Computed values

| Compound | Space group | Case | Theory | Remark | Result |
|---|---|---|---|---|---|
| amorphous Al<sub>2</sub>O<sub>3</sub>/amorphous In<sub>3</sub>GaZn<sub>2</sub>O<sub>8</sub> heterostructure | - | O atom (bonded to 1 Ga at 1.84 Å and 2 In at 2.15 to 2.18 Å; 5.1 Å from the defect's centre; 1.3 Å into the amorphous In3GaZn2O8 from the interface) at an O vacancy (charge 0; 1.1 Å into the amorphous In3GaZn2O8 from the interface) in a stack | r2SCAN ΔSCF on HSE06 geometries | atoms' shifts narrowly missed their lab check; one small model of the interface; includes a wider rearrangement of the stack; atoms move off their sites | core-level O 1s binding-energy shift (relative to the mean line inside the amorphous In3GaZn2O8 without the defect) -0.30 eV |
| amorphous indium gallium zinc oxide with an atomic ratio of In:Ga:Zn = 1:1:4 | - | O atom (bonded to 1 Ga and 3 Zn at 1.85 to 2.08 Å), pristine, quenched model 6 | r2SCAN with semicore states | such values missed their lab check; a learned potential made the glass | quadrupole coupling C_Q of ¹⁷O 2.91 MHz |
| a-SiO<sub>2</sub> surface model carrying 1.4 free OH per square nanometre | - | one impact of a neutral 25 eV Ne atom, incident along the normal, aimed at a point 0.1 Å from the highest Si atom, on a line that passes 1.28 Å from O at the top and 1.96 Å from H 0.1 Å above the top, slab at 0 K | r2SCAN molecular dynamics | the total energy wasn't well conserved; one trajectory, not a mean; a learned potential made the glass | greatest recoil energy of any of the slab's O atoms 4.15 eV; greatest recoil energy of any of the slab's Si atoms 4.71 eV; greatest recoil energy of any of the slab's H atoms 1.11 eV |
| transition state for diffusion of B into the Ni-terminated δ-Ni2Si(100) surface | - | cell axes b < a < c, 1.9 B per nm², linking the favoured site ≤ 2.15 Å deep and the favoured site 2.15–4.3 Å deep | rev-vdW-DF2 | a whole plane shifted sideways, so it may depend on the slab's size | vibrational frequency of B in the fixed host (lower of two modes across the path) 431 cm⁻¹; vibrational frequency of B in the fixed host (higher of two modes across the path) 799 cm⁻¹ |
| bare bixbyite In2O3(111) | - | O atom (bonded to O and In of the surface) of adsorbed atomic O, coverage 0.56 per nm² | PBEsol ΔSCF on r2SCAN+rVV10 geometries | not checked against measurements; a bond of the surface opens | core-level O 1s binding-energy shift (relative to O bonded to 2 H in gaseous H2O) -4.00 eV |
| AlN | P63mc | V on Al's site at the threading mixed (a+c) dislocation, Burgers vector 1/3⟨11-23⟩, line along [0001], glide plane (1-100), lowest core structure found, one defect per 10.0 Å of line | r2SCAN meta-GGA | - | distance from V to its nearest atom (in the bulk, charge 0) 1.97 Å; Löwdin charge of V (in the bulk, charge 0) 1.22 e; Hirshfeld moment of V (in the bulk, charge 0) 1.73 μB; relaxation volume (in the bulk, charge 0) 3.6 Å³ |
| dissociation of aqueous [Co(CH<sub>2</sub>N<sub>5</sub>)(H<sub>2</sub>O)<sub>5</sub>]²⁺ into [Co(CH<sub>2</sub>N<sub>5</sub>)(OH)(H<sub>2</sub>O)<sub>4</sub>]⁺ and H⁺ | - | ligand, in any protonation state: 5-aminotetrazolate | ωB97M-V/SMD//B3LYP-D4 with no outer waters and a literature proton hydration energy | this method missed its lab check; the method's mean absolute error on like measurements is 4.1 log units; a ligand is largely a radical, so the oxidation state is only formal; a structure keeps a stray imaginary mode | pKa at 25 °C 6.6; standard Gibbs energy of reaction at 25 °C 37.7 kJ/mol |
| a free-standing (001) film of 6 cation layers cut from monoclinic (P21/c) ZrO2 | - | 2×1 cell, bare, doped with 2 In for Zr and 1 O vacancy per 54 Å² cell, dopants in the second cation layer | r2SCAN+rVV10 | not checked against measurements | mean effective coordination number of In 5.3; mean bond length of In 2.165 Å; mean Bader charge of In 1.96 e; shortest distance from In to In 5.08 Å; shortest distance from In to O vacancy 2.13 Å; mean change in the bond vectors far from the dopants 0.02 Å |
| the aqueous cleavage of the Si-O bond of Si(OH)2F-OSi(OH)3 (a cluster model of SiO2) by F⁻ | - | 2 further explicit waters, etchant at 1 mol/L, associative path | r2SCAN-D4/SMD//B3LYP-D4 | this method missed its lab check | Gibbs energy barrier at 25 °C (largest rise from the reactants or any minimum reached first) 60.1 kJ/mol; log10 of the Eyring rate per bond in s⁻¹ (25 °C, 1 mol/L of etchant) 2.3 |
| Li-Ti co-doped wurtzite AlN with 8.33% Li and 16.7% Ti on the cation sites | - | σ = 0, Al<sub>36</sub>Ti<sub>8</sub>Li<sub>4</sub>N<sub>48</sub> SQS (one configuration), lowest path found for P reversal of 48 f.u., no constraint on the path | r2SCAN+rVV10 | - | volume per cation site (at the transition state) 21.74 Å³; c/a ratio (at the transition state) 1.577; theoretical band gap (at the transition state) 1.36 eV |
| gas-phase ion-pair formation e⁻ + In(OH)(Me-amd)2 → In(OH)(Me-amd)⁺ + Me-amd⁻ + e⁻ | - | Me-amd: N,N'-dimethylacetamidinato | PBE0-D3(BJ)//ωB97X-D3(BJ) | not checked against measurements | thermochemical threshold energy at 0 K 7.69 eV |
| extra Ag atom in organosilicate glass (SiCOH) with CH<sub>2</sub> as a quarter of its bridges | - | for q = 0, averaged over cells with only the lowest-energy site of each counted | r2SCAN meta-GGA | not checked against measurements; the glass is a bond-switching model | solution energy (against bulk Ag) 2.57 eV; solution energy (against a free Ag atom) -0.30 eV |
| Ir(111) with a quarter monolayer of O adsorbed at fcc hollows in a (2×2) pattern | - | F atom (bonded to S; F-S 1.57 Å; one of 2 alike) of intact adsorbed SF4, surface concentration Γ = 0.98 nm⁻² | PBEsol ΔSCF on r2SCAN+rVV10 geometries | its lab check passed, but had no case like this; at best metastable, as a reacted form is lower | core-level F 1s binding energy (from the Fermi level, calibrated to one measured line) 686.14 eV |
| Al2 Pt1 | Fm-3m | Zr diffusion by exchange with a vacancy, substitutional on the Al site, paired with V_Al | PBEsol on r2SCAN geometries | not checked against measurements | solute-vacancy binding energy (positive if they attract) 0.20 eV |
| the reaction Zr(cyclo[C(CH2)CHCHCHCH])(MeCp)* → Zr(MeCp)* + cyclo[C(CH2)CHCHCHCH]* on Si-terminated ZrSi2(021) (axes c < a < b) | - | - | optB88-vdW//rev-vdW-DF2 | the same calculation in rev-vdW-DF2 missed its lab check; a lower path, on which other bonds change too, may exist; only an estimate, as no saddle converged | activation barrier from the adsorbed reactant 1.54 eV |
| sinoite (Si<sub>2</sub>N<sub>2</sub>O) | - | Co dopant on a Si site, charge -2, spin 3/2, about C1 symmetry, nucleus: N with 2 Si at 1.65 Å and 1 Co at 1.96 Å, 1.96 Å from the atom with the most spin, the higher in isotropic coupling's size of 2 such | r2SCAN on HSE06 geometries | in a test radical the isotropic part was over 25% off the all-electron value | isotropic ¹⁴N hyperfine coupling a 6.23 MHz; axial ¹⁴N hyperfine coupling b (A∥ = a + 2b) 0.95 MHz |
| hydroxyl-terminated hexagonal La<sub>2</sub>O<sub>3</sub>(0001) with a surface OH density of 10.0 nm⁻² | - | N atom (in C12H29N3Ta; bonded to C and Ta; accepting an H bond from O) of the adsorbed product of the step O-H* + Ta(NtBu)(NEt2)3 → O-Ta(NtBu)(NEt2)2* + HNEt2, surface concentration Γ = 0.83 nm⁻² | r2SCAN+rVV10 | one of several forms of this termination; the surface is metastable, as it has a lower form; the product may have lower forms | bond length N-C 1.43 Å; bond length N-Ta 1.81 Å; hydrogen-bond length from H to its acceptor (accepted from O) 2.25 Å; height above the adsorbate-free surface's top heavy atom 2.5 Å |
| gas-phase ligand-exchange reaction PtF<sub>6</sub> + GeH<sub>4</sub> → PtHF<sub>5</sub> + GeH<sub>3</sub>F | - | - | ωB97X-D3(BJ) | - | Pt-F distance (reacting bond in the first reactant) 1.82 Å; Pt-F Mayer bond order (reacting bond in the first reactant) 0.93; Hirshfeld charge on the Pt in the first reactant 1.05 e; Ge-H distance (reacting bond in the second reactant) 1.53 Å; Ge-H Mayer bond order (reacting bond in the second reactant) 0.96; Hirshfeld charge on the Ge in the second reactant 0.24 e |
| In-Zn-O in the amorphous phase (In:Zn at. ratio 5:1) | - | O atom (bonded to 4 In at 2.14 to 2.35 Å), pristine, quenched model 7 | r2SCAN with semicore states | such values missed their lab check; a learned potential made the glass | quadrupole coupling C_Q of ¹⁷O 3.52 MHz |
| Cd1 Te1 | - | complex formed by an As dopant on a Te site and an As dopant on a Te site, charge +2, atom: As with 1 As at 2.45 Å and 3 Cd at 2.58 to 2.68 Å, part of the defect | r2SCAN ΔSCF | such values missed their lab check | core-level As 3d binding-energy shift (relative to As on Te's site at charge -1) 1.57 eV; initial-state part of the As 3d shift (relative to As on Te's site at charge -1) 1.55 eV; final-state (screening) part of the As 3d shift (relative to As on Te's site at charge -1) 0.02 eV |
| In-Zn-O in the amorphous phase (In:Zn at. ratio 2:1) | - | Zn atom (bonded to 4 O; 3.13 Å from the defect) at an O vacancy holding one H (charge +1; as H on metal; the missing O was bonded to 3 In and 1 Zn; nearest metals In at 2.0 Å, Zn at 2.2 Å, In at 2.2 Å, In at 2.7 Å and Zn at 3.3 Å) | LAK on r2SCAN geometries | such values missed their lab check; a learned potential made the glass | quadrupole coupling C_Q of ⁶⁷Zn 25.9 MHz |
| (2×1)-reconstructed Si(100) surface with each dimer atom capped by a single H | - | etch step (*Si)2SiBr2 → the surface without it + SiBr2(g) (SiBr2 leaving; once the site has reacted with 1 HBr), 1.18 nm² surface cell | r2SCAN+rVV10 | - | zero-point correction to the reaction energy (to the separated products) -0.08 eV |
| the reaction SiH2I2* → SiH2I* + I* on Si-terminated PtSi(011) (axes b < a < c) precovered with 5.1 F per nm² | - | 1.58 nm² cell | RPBE//rev-vdW-DF2 | not checked against measurements; it may split as it lands | reaction energy (each species adsorbed separately) 0.88 eV |
| reaction Rh(EtCp)(cod)* → Rh(cod)* + (EtCp)* on Rh(100) | - | cod: 1,5-cyclooctadiene | r2SCAN+rVV10//rev-vdW-DF2 | this method puts whole depositions too far uphill; an adsorbed state has a lower form, perhaps behind a barrier | reaction energy (each species adsorbed separately) -2.76 eV |
| the aqueous cleavage of the Si-N bond of SiF3-NHSiH3 (a cluster model of silicon nitride) by OH⁻ | - | 2 further explicit waters, etchant at 1 mol/L, associative path | r2SCAN-D4/SMD//B3LYP-D4 | this method missed its lab check; in ωB97M-V/SMD it lies below a neighboring minimum, so is no barrier from that side | Gibbs energy of the third transition state relative to the separated reactants (Si-N breaks and H transfer, 25 °C) -36.9 kJ/mol |
| amorphous indium gallium zinc oxide with an atomic ratio of In:Ga:Zn = 4:2:3 | - | O atom (neighbours Ga at 1.96 Å (which has 4 O), Zn at 2.00 Å (4 O), Ga at 2.01 Å (5 O), In at 2.40 Å (6 O)), defect-free, melt-quenched sample 5, broadened by 1 eV, energy scale aligned to the experimental peak of ZnO | LAK with a full core hole on r2SCAN geometries | not checked against measurements; a learned potential made the glass | peak cross-section of the O K-edge absorption (1st of 2 peaks) 1.40 Mb; peak cross-section of the O K-edge absorption (2nd of 2 peaks) 0.94 Mb |
| amorphous In-Ga-Zn oxide (In:Ga:Zn = 2:1:2) | - | Zn atom (bonded to 4 O; 3.31 Å from the defect) at interstitial H (charge +1; as a hydroxyl; nearest metals Zn at 2.5 Å, Ga at 2.5 Å, Zn at 2.5 Å, In at 2.7 Å and In at 2.7 Å) | r2SCAN meta-GGA | such values missed their lab check; a learned potential made the glass; includes a lasting rearrangement of the glass | quadrupole coupling C_Q of ⁶⁷Zn 22.1 MHz; field-gradient asymmetry η 0.66 |
| atomic O adsorbed on Mo(321) precovered with 7.2 Cl per nm² | - | 1.11 nm² cell | r2SCAN+rVV10//rev-vdW-DF2 | the same calculation in rev-vdW-DF2 missed its lab check on clean surfaces | formation energy (against H2O(g) and H2(g)) -1.44 eV; change in adsorption energy from the clean surface (positive if weaker) 0.50 eV |
| fluorinated monoclinic HfO2(-111), with 18.3 F per nm² | - | Hf atom (bonded to 3 N and 5 C, and to F of the surface) of intact adsorbed HfCp(NMe2)3, coverage 0.76 per nm² | HSE06 ΔSCF on r2SCAN+rVV10 geometries | not checked against measurements; the surface is metastable, as it has a lower form; a bond of the surface opens; less sure for a transition metal in a compound | core-level Hf 4f7/2 binding-energy shift (relative to Hf bonded to 3 N and 5 C in gaseous HfCp(NMe2)3) 2.17 eV |
| β-ZrF4(100) with one added ZrF4 unit | - | ligand transfer F* + Sn(acac)2 → acac* + SnF(acac), which hands acac to the added Zr atom (originally bonded to 6 F), 1.54 nm² cell | r2SCAN+rVV10 | not checked against measurements; crowded by its periodic images | adsorption energy before reaction (negative if bound) -1.81 eV |
| Hf1 O4 Zr1 | Pc | complex formed by a Mg dopant on a Hf site and a W dopant on a Hf site, polar orthorhombic phase, Hf and Zr in alternate (001) planes, charge -2, spin 1, about C1 symmetry, nucleus: Zr with 7 O at 2.03 to 2.26 Å, 3.4 Å from the atom with the most spin | DD-PBE0 on HSE06 geometries | - | net spin on the atom (in its Voronoi cell) 0.006 electrons |
| Pt | Fm-3m | [11-2]-oriented open step edge on the (111) face, vicinal model: unreconstructed (465), single-height steps, terrace width = 13.8 Å | RPBE on rescaled PBEsol geometries | the same calculation in r2SCAN+rVV10 missed its lab check | step formation energy per period 471 meV; step formation energy per length 96.3 meV/Å |